| Formula | Space group | System | Functional | Electron affinity [eV] |
|---|---|---|---|---|
| monoclinic KGdPdO3(001) | C2/m | top layer K, then O, from the bulk band edges | r2SCAN | 1.38 |
| monoclinic Ca3IrO6(001) | P21/c | top layer O, then O and CaIr, from the bulk band edges | r2SCAN | 4.48 |
| tetragonal MgGa2SiAs4(110) | I-42m | top layer MgSiAs2, then As, from the bulk band edges | r2SCAN | 3.96 |
| triclinic Mn(PO4)F(01-1) | P-1 | top layer a half-occupied layer of O, then P, a half-occupied layer of O and 2 O, from the bulk band edges | HSE06 | 7.08 |
| MgCdO2 | R-3m | (10-17) surface, ending in half a plane of O over Cd, from the bulk band edges | r2SCAN | 3.58 |
| triclinic Sb8Se3S9(011) | P-1 | top layer 2 S, then Se, from the bulk band edges | HSE06 | 4.55 |
| La2O2(O2) | C2/m | (11-1) surface, ending in O over O and La, from the bulk band edges | r2SCAN | 1.36 |
| BaZn2(BO3)2 | P212121 | (001) surface, ending in half a plane of O over Ba, B, O, Zn, 3 O, Zn, BO, BO, Zn, 3 O, Zn, O, B, Ba, 2 O and Ba, from the bulk band edges | r2SCAN | 1.68 |